Calculated properties

r2SCAN on HSE06 geometries predicts that a Zn–vacancy defect pair (Zn_Al–V_O) in alpha-Al2O3 (R-3c) (charge +2, spin 1/2, about C1 symmetry, nucleus: O with 3 Al at 1.85 to 1.99 Å and 1 Zn at 1.90 Å, 3.87 Å from the atom with the most spin, mean of 2 alike) has a ¹⁷O NQCC of -5.01 MHz and a N↑ − N↓ in the atom's Voronoi cell of 0.167 electrons.
PBEsol on HSE06 geometries predicts that an Al–Nb defect pair (Al_Hf–Nb_Hf) in monoclinic HfO2 (charge -1, spin 1/2, about C1 symmetry, nucleus: O with 1 Al at 2.10 Å, 2 Hf at 2.15 to 2.35 Å and 1 Nb at 2.24 Å, 2.24 Å from the atom with the most spin) (remark: the sign means little, as η is near 1) has a ¹⁷O NQCC of 1.56 MHz.